Calculated properties

[r²SCAN+rVV10] C20H15Br2NO (P-1): average volume per atom = 10.9 Å³ per atom
[r2SCAN] Ba4Pd4Si3 (C2/c): average volume per atom = 26.3 Å³ per atom
[r2SCAN] Ta4BAs (P4/mcc): average volume per atom = 15.1 Å³ per atom
[r2SCAN] LaMnAl4 (Cmcm): average volume per atom = 19.5 Å³ per atom
[r2SCAN] Sc12Co5Te (Immm): average volume per atom = 19.5 Å³ per atom
[r2SCAN] V3MoRh2 (Cmmm): average volume per atom = 13.9 Å³ per atom
[r2SCAN] MgZr3Co8 (R3m): average volume per atom = 13.7 Å³ per atom
[r²SCAN+rVV10] Rb2YPuS4 (P2/m): average volume per atom = 27.7 Å³ per atom
[r2SCAN] ordered ZrFeRhGa0.5Al0.5 (P-4m2): average volume per atom = 15.3 Å³ per atom
[r²SCAN+rVV10] Li2NpSnBr8 (P-1): average volume per atom = 31.0 Å³ per atom
[r²SCAN+U+rVV10] TlCoAsCl6 (P312): average volume per atom = 27.6 Å³ per atom
[r2SCAN] Y5Pt2In4 (Pbam): average volume per atom = 24.4 Å³ per atom
[r2SCAN] IrCuSn4 (I41/amd): average volume per atom = 21.7 Å³ per atom
[r2SCAN] Sr4ZnIn2 (R-3m): average volume per atom = 37.3 Å³ per atom
[r2SCAN] Ba3Ca2Au2 (C2/m): average volume per atom = 40.2 Å³ per atom
[r2SCAN] Ba2Pt4CuAs3 (P-4m2): average volume per atom = 20.6 Å³ per atom